Simulation summary

| Crystal | Case | Theory | Remark | Result |
|---|---|---|---|---|
| hydroxylated α-quartz SiO2(0001) with 9.7 geminal silanols per nm² | etch step (*O)2Si(OH)2 + HF(g) + NH3(g) → (*O)SiF(OH)2 + *OH + NH3(g) (HF breaking the Si-O back bond, with NH3 as the proton's relay), 1.44 nm² slab cell | RPBE//r2SCAN+rVV10 | not checked against measurements; a better way to the gas may need less | energy of the desorbed gaseous product relative to its adsorbed state 0.08 eV |
| otherwise H-covered Si(001)-2×1 with unrebonded SB steps | reaction Si2H5* + H* → SiH2* + SiH4(g) (elimination from an adsorbed fragment; the group's SiH3 leaves with the other site's H) at two neighbouring atoms of a step's edge (Si-Si2H5 and Si-H), 4.73 nm² cell | HSE06-D3(BJ)//r2SCAN+rVV10 with a CCSD(T) cluster correction | not checked against measurements; includes a rearrangement after desorption | energy needed to release the adsorbed product into the gas phase -1.29 eV |